Simulation summary

- LaScMo10 (I4/mmm): HSE06 hybrid DFT density of states N(E) averaged over approximately EF ± 0.4 eV 0.578 states/eV per atom